Simulation summary

LDA on r2SCAN+rVV10 geometries run on freestanding (110)-oriented rutile TiO2 (P42/mnm) film 4 cation layers thick, clean film held at -2% biaxial lattice strain (remark: not checked against measurements; these methods wrongly put other TiO2 phases below rutile) finished: energy relative to the bulk rutile (P42/mnm) phase without strain = 210.7 meV per cation, energy of the equally strained crystal that it was cut from relative to the bulk rutile (P42/mnm) phase without strain = 5 meV per cation